Calculated properties

We ran r2SCAN+SOC on the (110) face of TaMoN in #129 (8.7 Å thick) and found that its density of electronic states g(E) within roughly 0.2 eV on either side of the Fermi level is 0.420 states/eV per atom.
We ran r²SCAN on Ga<sub>3</sub>Al<sub>2</sub>P<sub>4</sub>Sb in #5 and found that its computed E<sub>g</sub> is 1.0 eV.
We ran PBEsol on the (010) face of Pt<sub>5</sub>Cu in #65 (11.6 Å thick) and found that its work function is 5.8 eV.
When a film with its surfaces parallel to the (11-20) planes of Co<sub>3</sub>Cu (approx. thickness: 7 Å, orientation: {110} (parent cubic basis), substitution: Pd for outermost Cu) is calculated with HSE06, the work function is 4.3 eV.
We ran PET-OMAD-S (machine-learned potential) on Ca2Ir2In in P4/mbm and found that its softest optical mode frequency at q = 0 (negative if unstable) is 44.27 cm^-1.
When a Si<sub>Ge</sub> center in CaPtGe in #157 (1 out of 9) is calculated with r²SCAN, the density of electronic states g(E) within roughly 0.4 eV on either side of the Fermi level is 0.403 states/eV per atom.
We ran MACE-MPA-0 (machine-learned potential) on Zr<sub>3</sub>SnO<sub>8</sub> in #121 and found that its V/N is 12 Å³ per atom.
We ran WC on the (001) face of VMoTaO<sub>6</sub> in #113 (17.1 Å thick) and found that its density of electronic states g(E) within roughly 0.2 eV on either side of the Fermi level is 0.267 states/eV per atom.
We ran vdW-DF-cx on the (010) face of AgCuNiSn in #40 (4.5 Å thick) (remark: doubtful: it includes the strain energy of another functional's geometry) and found that its surface energy is 1.1 J/m².
When a Mn<sub>Zn</sub> center in Ba<sub>2</sub>ZnO<sub>3</sub> in #15 (1 out of 4) is calculated with r2SCAN+rVV10 (remark: doubtful: differences from other cells or methods may come from unequal k-meshes, smearings or other settings), the maximum site-projected spin moment is 3.994 Bohr magnetons.
When a Pd<sub>Sb</sub> center in famatinite Cu<sub>3</sub>SbS<sub>4</sub> (1 out of 4) is calculated with PBEsol, the substitution energy is 0.3 eV.
We ran r²SCAN on a V<sub>Ga</sub><sup>×</sup> center (next to 2 As and 2 P) in InGa<sub>2</sub>PAs<sub>2</sub> in #8 (36-atom supercell) and found that its avg. 1NN radial relaxation around the defect (+ outward, − inward) is -0.144 Å and its maximum host-atom displacement is 0.325 Å.
We ran MACE-MPA-0 (machine-learned potential) on a V<sub>Pd</sub><sup>×</sup> center in Rb<sub>2</sub>PdSSe in #44 (35-site supercell, all Δμ = 0 relative to the elemental phases) and found that its E<sub>form</sub> is 1.8 eV.
We ran TM on IrB<sub>2</sub> in #59 and found that its density of electronic states g(E) within roughly 0.2 eV on either side of the Fermi level is 0.280 states/eV per atom.
When a Mg<sub>Ni</sub> center in FeNi<sub>2</sub>O<sub>4</sub> in #227 (25% Mg substitution) is calculated with r²SCAN (remark: doubtful: two programs disagree under PBEsol), the density of electronic states g(E) within roughly 0.4 eV on either side of the Fermi level is 0.350 states/eV per atom, the total spin magnetic moment of the cell is 14 Bohr magnetons and the maximum site-projected spin moment is 3.960 Bohr magnetons.
When Sn3GeSe4 in Cmc21 is calculated with GW (G0W0@HSE06), the computed E<sub>g</sub> is 1.2 eV.